Simulation summary

Formula & Symmetry & Theory & Modulus of rigidity [GPa] & Young modulus [GPa] & Transverse contraction ratio & ρ [g/cm^3] & Incompressibility K [GPa] & Universal anisotropic index \\
\hline
Pt5Zn & Cmmm & r2SCAN & 74.9 & 204 & 0.36 & 19.3 & 248 & 0.43 \\
BaMgAu2Al2 & P-3m1 & r2SCAN & 33.3 & 85.3 & 0.28 & 7.27 & 63.9 & 0.53 \\
Cs3Bi2Br6Cl3 & P-3m1 & r²SCAN+rVV10 & 9.0 & 23.0 & 0.28 & 4.64 & 17.4 & 0.01 \\
Y2Te5O13 & P-1 & r²SCAN+rVV10 & 32.4 & 78.9 & 0.22 & 5.64 & 45.2 & 0.89 \\
Ca3Pd4Ga7 & C2/m & r2SCAN & 31.2 & 83.3 & 0.34 & 6.63 & 85.2 & 0.28 \\
Hf6C5N & C2/m & r2SCAN & 206 & 485 & 0.18 & 12.8 & 253 & 0.00 \\
Ti2MnCoRh2Ga2 & P-4m2 & r2SCAN & 68.1 & 179 & 0.32 & 8.35 & 162 & 2.2 \\
ScZrRh6 & P4/mmm & r2SCAN & 106 & 273 & 0.29 & 10.4 & 217 & 0.61 \\
HfIrZn2 & Pmmn & r2SCAN & 58.5 & 156 & 0.33 & 13.4 & 152 & 0.35 \\
Ti8CN4 & R-3m & r2SCAN & 109 & 279 & 0.27 & 4.94 & 206 & 0.48 \\
ordered Ca3Mg0.5Zn0.5 & I4/mmm & r2SCAN & 14.0 & 34.7 & 0.24 & 1.94 & 21.9 & 0.84 \\
SrAgBiTe3 & P2_1/m & r²SCAN+rVV10 & 18.1 & 46.8 & 0.29 & 6.74 & 35.8 & 1.0 \\